Simulation summary

## K4H2ClBr (space group P2/m)
WC results
electron effective mass: 0.48 m_e